Computed values

We ran hybrid DFT (HSE06) on a near-interface Si vacancy at SiO2 on Si(001) (model 3) (0.6 Å into the Si from interface 2, at a site bonded to 2 O + 2 Si) (remark: one site in one model; this method missed its lab check) and found that its isotropic Si-29 hyperfine coupling of the atom with the most spin (charge state +1) is -220.9 MHz.